First-principles data

[HSE06] SnNi₂Er₂ (Immm, orthorhombic) (remark: not the ground state): computed band gap = 0.00 eV
[LDA] PbTa₂ (I4/mmm, tetragonal): lowest optical phonon at the zone centre (negative if imaginary) = 120.1 cm⁻¹
[EAM (force field)] WCu4 (R-3m): lowest optical phonon at the zone centre (negative if imaginary) = 39.96 cm⁻¹
[HSE06+D3] C₅N₄ (R3c, rhombohedral), at 1 GPa: computed band gap = 7.40 eV